DFT results

Task: estimate the r²SCAN result for tetragonal AgTh2 (No. 140) (remark: without LO-TO splitting).
Answer: ω_max(Γ) 149 cm-1